Computed values

Within r²SCAN, Zn4MnO5 in Cm is found to have a fastest spin-wave speed of 15 km/s.